Compound, System, Method, Remark, Result
V_O in a-Ga-Zn-O (Ga:Zn = 1:5), "Fermi level at the conduction band edge, relative to ½O₂", DD-PBE0, a learned potential made the glass; not checked against measurements, "σ(E_f) at the most stable site across samples, q = +2 0.27 eV; σ(E_f) at the most stable site across samples, q = 0 0.21 eV"
an O vacancy in amorphous In-Zn oxide (In:Zn = 1:3), "Fermi level at the conduction band minimum, against ½O2", HISS, a learned potential made the glass; not checked against measurements, "σ(E_f) at the most stable site across samples, q = +2 0.42 eV; σ(E_f) at the most stable site across samples, q = 0 0.36 eV"
oxygen vacancy in amorphous In–Ga–Zn–O (In:Ga:Zn = 2:1:1), "Fermi level at the conduction band edge, relative to ½O₂", HSE06 (relaxed in HSE06), a learned potential made the glass; not checked against measurements, "σ(E_f) at the most stable site across samples, q = +2 0.13 eV; σ(E_f) at the most stable site across samples, q = 0 0.26 eV"
H interstitial defect in amorphous In₂O₃, "Fermi level at the conduction band edge, relative to ½H₂", HSE06 (relaxed in HSE06), a learned potential made the glass; not checked against measurements, "σ(E_f) at the most stable site across samples, q = +1 0.10 eV; sample-to-sample spread (1σ) in the formation energy at the most stable site for charge -1, taking only the hydride form for charge -1 0.25 eV"
H_i in a-In-Ga-O (In:Ga = 2:1), "Fermi level at the conduction band edge, relative to ½H₂", HSE06 (relaxed in HSE06), a learned potential made the glass; not checked against measurements, "σ(E_f) at the most stable site across samples, q = +1 0.14 eV; sample-to-sample spread (1σ) in the formation energy at the most stable site for charge -1, taking only the hydride form for charge -1 0.21 eV"
interstitial hydrogen in amorphous InGaZnO₄ quenched at 270 K/ps, "Fermi level at the conduction band edge, relative to ½H₂", HSE06 (relaxed in HSE06), a learned potential made the glass; not checked against measurements, "σ(E_f) at the most stable site across samples, q = +1 0.17 eV; sample-to-sample spread (1σ) in the formation energy at the most stable site for charge -1, taking only the hydride form for charge -1 0.19 eV"
H_i in a-In-Ga-Zn-O (In:Ga:Zn = 1:3:6), "Fermi level at the conduction band edge, relative to ½H₂", HISS, a learned potential made the glass; not checked against measurements, "σ(E_f) at the most stable site across samples, q = +1 0.17 eV; sample-to-sample spread (1σ) in the formation energy at the most stable site for charge -1, taking only the hydride form for charge -1 0.37 eV"
V_O in a-In-Zn-O (In:Zn = 1:1), "Fermi level at the conduction band edge, relative to ½O₂", r2SCAN, a learned potential made the glass; not checked against measurements, "σ(E_f) at the most stable site across samples, q = +2 0.15 eV; σ(E_f) at the most stable site across samples, q = 0 0.18 eV"
interstitial H in amorphous In-Ga-Zn oxide (In:Ga:Zn = 1:2:1), "Fermi level at the conduction band minimum, against ½H2", DD-PBE0, a learned potential made the glass; not checked against measurements, "σ(E_f) at the most stable site across samples, q = +1 0.18 eV; sample-to-sample spread (1σ) in the formation energy at the most stable site for charge -1, taking only the hydride form for charge -1 0.32 eV"
oxygen vacancy in amorphous In–Ga–Zn–O (In:Ga:Zn = 10:1:1), "Fermi level at the conduction band edge, relative to ½O₂", HSE06 (relaxed in HSE06), a learned potential made the glass; not checked against measurements, "σ(E_f) at the most stable site across samples, q = +2 0.22 eV; σ(E_f) at the most stable site across samples, q = 0 0.23 eV"
interstitial H in amorphous In-Ga-Zn oxide (In:Ga:Zn = 2:3:1), "Fermi level at the conduction band minimum, against ½H2", HISS, a learned potential made the glass; not checked against measurements, "σ(E_f) at the most stable site across samples, q = +1 0.18 eV; sample-to-sample spread (1σ) in the formation energy at the most stable site for charge -1, taking only the hydride form for charge -1 0.25 eV"
interstitial H in amorphous Ga2O3, "Fermi level at the conduction band minimum, against ½H2", HSE06 (relaxed in HSE06), a learned potential made the glass; not checked against measurements, "σ(E_f) at the most stable site across samples, q = +1 0.15 eV; sample-to-sample spread (1σ) in the formation energy at the most stable site for charge -1, taking only the hydride form for charge -1 0.25 eV"